Experimentally, CaO (Fm-3m) has a smallest direct gap of 6.88 eV (NaCl type, single crystal, 2 K, direct gap at X point). r2SCAN+U predicts that CaO (quicklime) has a calculated direct band gap of 4.58 eV.